At the r2SCAN+rVV10 level, the band of the rock of CH3 bonded to Si (the 3rd highest in wavenumber of 3 such; one mode per cell) at the reacting site after the step N-H* + SiMe3(NMe2) → N-SiMe3* + HNMe2 on aminated monoclinic HfO2(001) with surface densities of 3.8 bridging NH2/nm² and 3.8 bridging OH/nm² (slab model with a cell area of 1.1 nm²) (remark: not checked against measurements; the product may have lower forms) shows a per-cell infrared absorption intensity for light polarized normal to the surface of 0.0 km/mol.

At the rev-vdW-DF2 level, the band of the symmetric Mo-N stretch of N bonded to three Ga and Mo (mixed with the Ga-N stretch of N bonded to three Ga and Mo; one mode per cell) at the reacting site after the step MoO2Cl2 → MoO2Cl* + Cl* on clean GaN(10-10) (slab model with a cell area of 1.0 nm²) (remark: not checked against measurements; the product may have lower forms) shows a per-cell infrared absorption intensity for light polarized normal to the surface of 23 km/mol.

At the GGA-PBEsol level, the band of the O-H stretch of hydrogen-bonded OH bonded to Si (the lower in wavenumber of 2 such; one mode per cell) at the reacting site before the step O-H* + SiMe3(OMe) → O-SiMe2(OMe)* + CH4 on amorphous SiO2 slab bearing 4.1 OH per square nanometer of surface (slab model with a cell area of 1.5 nm²) (remark: not checked against measurements; one small patch, and a learned potential made the glass) shows a per-cell infrared absorption intensity for light polarized normal to the surface of 22 km/mol.

According to GGA-PBEsol, the band of the Si-H stretch of SiH3 bonded to O (the highest in wavenumber of 3 such; one mode per cell) at the reacting site before the step O-SiH3* + H2O → O-SiH2(OH)* + H2 (earlier: SiH3(NiPr2) binds at O-H and loses NiPr2 as HNiPr2) on amorphous InGaZnO4 slab bearing 6.9 OH per square nanometer of surface (slab model with a cell area of 1.2 nm²) (remark: not checked against measurements; one small patch, and a learned potential made the glass) has a per-cell infrared absorption intensity for light polarized normal to the surface of 43 km/mol.

According to rev-vdW-DF2, the band of the symmetric Pt-C stretch of CH3 bonded to Pt (one mode per cell) at the reacting site after the step Pt(MeCp)Me3 → C9H15Pt* + H* (Pt(MeCp)Me3 dissociates at a C-H bond of the ring's methyl) on Ir(111) + 1/4 ML O (fcc hollows, 2×2) (slab model with a cell area of 1.0 nm²) (remark: not checked against measurements; the product may have lower forms) has a per-cell infrared absorption intensity for light polarized normal to the surface of 2.1 km/mol.

At the r2SCAN+rVV10 level, the band of the bend of CH bonded to two C and Ru (mixed with the C-C stretch of CH bonded to two C and Ru; the 3rd highest in wavenumber of 6 such; 2 modes per cell) at the reacting site after the step RuCp2 → Ru(C5H5)* + C5H5* on bare W(110) (1.1 nm² cell) (remark: not checked against measurements; the product may have lower forms) shows a per-cell infrared absorption intensity for light polarized normal to the surface of 0.2 km/mol.

At the r2SCAN+rVV10 level, the band of the umbrella of CH3 bonded to N (2 modes per cell) at the reacting site before the step N-Hf(NH2)(NEtMe)2* + NH3 → N-Hf(NH2)2(NEtMe)* + HNEtMe (earlier: Hf(NEtMe)4 binds at N-H and loses NEtMe as HNEtMe, then NH3 replaces the grafted group's NEtMe with NH2, releasing HNEtMe) on β-Si3N4(0001) covered with NH2 (6.0 nm⁻²) and NH (6.0 nm⁻²) (slab model with a cell area of 1.5 nm²) (remark: not checked against measurements) shows a per-cell infrared absorption intensity for light polarized normal to the surface of 0.4 km/mol.

At the rev-vdW-DF2 level, the band of the symmetric Ge-H stretch of GeH3 bonded to Ge (2 modes per cell) at the reacting site after the step Ge2H6(g) → GeH3* + GeH3* (at two bonded surface atoms (bare Ge and bare Ge)) on otherwise hydrogen-terminated Si(110) surface (slab model with a cell area of 1.3 nm²) (remark: not checked against measurements; the product may have lower forms) shows a per-cell infrared absorption intensity for light polarized normal to the surface of 66 km/mol.

At the GGA-PBEsol level, the band of the symmetric Ru-N stretch of N bonded to C and three Ru (mixed with the motion of the slab's own bonds; one mode per cell) at the reacting site after the step NMe2* → NMe* + CH3* (earlier: NMe2 is adsorbed alone) on bare Ru(0001) (1.0 nm² cell) (remark: not checked against measurements; the product may have lower forms) shows a per-cell infrared absorption intensity for light polarized normal to the surface of 0.0 km/mol.

At the rev-vdW-DF2 level, the band of the O-H stretch of OH bonded to two Al (the higher in wavenumber of 2 such; 2 modes per cell) at the reacting site before the step O-H* + Ru(EtCp)2 → O-Ru(EtCp)* + EtCpH on hydroxylated α-Al2O3(0001), with 15.3 bridging OH per nm² (1.4 nm² cell) (remark: not checked against measurements) shows a per-cell infrared absorption intensity for light polarized normal to the surface of 20 km/mol.

At the rev-vdW-DF2 level, the band of the Al-N stretch of NH2 bonded to Al and Hf (one mode per cell) at the reacting site after the step N-H* + Hf(NMe2)4 → N-Hf(NMe2)3* + HNMe2 on AlN(10-10) fully covered with Al–NH2 and N–H groups (one adsorbate per top-layer Al or N) (slab model with a cell area of 0.9 nm²) (remark: not checked against measurements; the product may have lower forms) shows a per-cell infrared absorption intensity for light polarized normal to the surface of 22 km/mol.

According to GGA-PBEsol, the band of the antisymmetric C-H stretch of CH3 bonded to N (the higher in wavenumber of 2 such; 2 modes per cell) at the reacting site after the step SiMe3(NMe2) → SiMe3* + NMe2* on clean InP(110) (slab model with a cell area of 1.5 nm²) (remark: not checked against measurements; the product may have lower forms; rough, from few k-points) has an integrated IR absorption intensity per cell, summed over both in-plane polarisations of 54 km/mol.